First-principles data

crystal	symmetry	theory	remark	result
Cd6S5Se	P31m	PBEsol	doubtful	mean electronic relative permittivity 6.497; mean lattice thermal conductivity at 300 K 9.274 W/(m K); lattice thermal conductivity across the c axis at 300 K 8.876 W/(m K); lattice thermal conductivity along the c axis at 300 K 10.07 W/(m K); mean lattice thermal conductivity at 300 K with a single isotope of each element 9.523 W/(m K); long-wavelength refractive index (mean over directions) 2.549
KTlS2	I4/mcm	r²SCAN	-	mean electronic relative permittivity 5.482; long-wavelength refractive index (mean over directions) 2.341